At the r2SCAN+rVV10 level, tetrakis(tert-butoxo)hafnium adsorbed on a full inhibitor layer of ethanol (bound by EtOH + OH* → C2H5O* + H2O; 5.9 per nm²) on a-HfO2 (6.7 OH/nm²) (surface cell area 1.19 nm²) (remark: crowded by its periodic images; one patch of a glass that a learned potential made) shows a shortest distance from the molecule's Hf to an inhibitor's H of 3.24 Å, a height of the precursor's Hf above the undisturbed layer's top heavy atom of 1.9 Å and a net Bader charge of the adsorbed molecule of 0.01 e. At the r2SCAN+rVV10 level, HfCl4 adsorbed on a full inhibitor layer of acetylacetone (enol) (bound by Hacac → C5H7O2* + ½ H2; 2.7 per nm²) on bare tungsten(110) (surface cell area 1.48 nm²) shows a shortest distance from the molecule's Hf to an inhibitor's H of 2.77 Å, a height of the precursor's Hf above the undisturbed layer's top heavy atom of 3.1 Å and a net Bader charge of the adsorbed molecule of -0.01 e. At the r2SCAN+rVV10 level, tetrakis(dimethylamido)hafnium adsorbed on a full inhibitor layer of butanal (bound by butanal → C4H7O* + ½ H2; 5.9 per nm²), less one molecule per cell, on bare Mo(110) (1.54 nm² cell) shows a shortest distance from the molecule's Hf to an inhibitor's H of 3.36 Å, a height of the precursor's Hf above the undisturbed layer's top heavy atom of 2.4 Å and a net Bader charge of the adsorbed molecule of 0.02 e. According to r2SCAN+rVV10, tetrakis(ethylmethylamido)hafnium adsorbed on a full inhibitor layer of acetic acid (bound by AcOH + NH2* → C2H3O2* + NH3; 4.3 per nm²) on amorphous Si3N4 with 4.3 NH2 and 4.3 NH per nm² (1.16 nm² cell) (remark: crowded by its periodic images; one patch of a glass that a learned potential made; the slab has a lower form) has a shortest distance from the molecule's Hf to an inhibitor's H of 3.29 Å, a height of the precursor's Hf above the undisturbed layer's top heavy atom of 2.3 Å and a net Bader charge of the adsorbed molecule of 0.02 e. According to r2SCAN+rVV10, tetrakis(tert-butoxo)hafnium adsorbed on a full inhibitor layer of 3-hexyne (bound by hexyne → C6H9* + ½ H2; 3.2 per nm²) on bare ruthenium(0001) (surface cell area 1.57 nm²) has a shortest distance from the molecule's Hf to an inhibitor's H of 3.20 Å, a height of the precursor's Hf above the undisturbed layer's top heavy atom of 3.3 Å and a net Bader charge of the adsorbed molecule of 0.01 e. According to r2SCAN+rVV10, tetrakis(dimethylamido)hafnium adsorbed on a full inhibitor layer of butylphosphonic acid (bound by BuPO3H2 + H* → PC4H10O3* + H2; 5.1 per nm²) on Si(100) (2×1) reconstructed surface with every dimer atom capped by one H (surface cell area 1.18 nm²) has a shortest distance from the molecule's Hf to an inhibitor's H of 3.11 Å and a height of the precursor's Hf above the undisturbed layer's top heavy atom of 2.7 Å. At the r2SCAN+rVV10 level, tetrakis(dimethylamido)hafnium adsorbed on a full inhibitor layer of butanethiol (bound by BuSH + OH* → C4H9S* + H2O; 5.7 per nm²) on native cobalt oxide, modelled as wurtzite CoO(0001) with 5.7 bridging OH/nm² (surface cell area 1.40 nm²) shows a shortest distance from the molecule's Hf to an inhibitor's H of 3.37 Å, a height of the precursor's Hf above the undisturbed layer's top heavy atom of 4.0 Å and a net Bader charge of the adsorbed molecule of 0.02 e.